Compound & Space group & Case & Method & Remark & Result \\
\hline
β-Ga2Se3 & Cc & +3% biaxial strain in the (010) plane & DFT-PBEsol & - & lowest zone-center optical phonon frequency (negative if imaginary) 50.13 1/cm \\
orthorhombic Ta-Ni compound TaNi₅ & Cmmm & - & DFT-r2SCAN & without LO-TO splitting & highest-frequency Γ mode without LO–TO splitting 275 1/cm \\
hexagonal Zr-Os-Sn compound ZrOsSn & P6̄2m & - & SevenNet-l3i5 (machine-learned potential) & - & elastic stiffness constant C11 176.1 GPa; elastic stiffness constant C12 192.8 GPa; elastic stiffness constant C13 133.0 GPa; elastic stiffness constant C33 162.1 GPa; elastic stiffness constant C44 34.82 GPa \\
pyrochlore Sc2Si2O7 & Fd-3m & -3% biaxial strain in the (111) plane, other dimensions held & DFT (LDA) & - & calculated energy gap 3.82 eV \\